Computed values

NiScGa2S5 (P3m1); rev-vdW-DF2; magnetic moment 0.0 μB/atom
MgZnSe₂ (Pna2₁, #33); HSE; magnetic moment 0.0 μB/atom
K₈LiV₄Mn₃H₂₄ (Pm3̄m, #221); r2SCAN+rVV10; magnetic moment 0.5 μB/atom
NaLiTi2H2F12 (P1); r²SCAN; magnetic moment 0.0 μB/atom
BaTi(BO₃)₂ (R3̄, #148); r2SCAN+rVV10; magnetic moment 0.0 μB/atom
Cr₂SnTe₅ (P3m1, #156); r2SCAN+rVV10 (remark: the magnetic order is undecided); magnetic moment 0.8 μB/atom
Cs₂CuO₃ (Cmcm, #63); r²SCAN; magnetic moment 0.0 μB/atom
Zr₂Co₂Cd (P4/mbm, #127); r²SCAN; magnetic moment 0.0 μB/atom
Dy₂MgS₄ (Fd3̄m, #227); GGA-PBEsol (remark: 4f moments left out); magnetic moment 0.0 μB/atom
CrRuAl3 (P3m1); r²SCAN; magnetic moment 0.0 μB/atom
MgNi₂Bi (P3, #143); r2SCAN+rVV10 (remark: the magnetic order is undecided); magnetic moment 0.2 μB/atom
KCu₃Mg₂Ru₂O₁₂ (Pn3̄, #201); r2SCAN+U; magnetic moment 0.0 μB/atom
ScAs3Se6 (P2/m); r2SCAN+rVV10; magnetic moment 0.0 μB/atom
La₂V₅Sb₃ (Cmcm, #63); r2SCAN+rVV10 (remark: the magnetic order is undecided); magnetic moment 0.0 μB/atom
BiMg₂Fe₃O₉ (P6₃22, #182); r2SCAN+U (remark: the magnetic order is undecided); magnetic moment 0.0 μB/atom
YScTe3 (P63/mmc); r2SCAN+rVV10; magnetic moment 0.0 μB/atom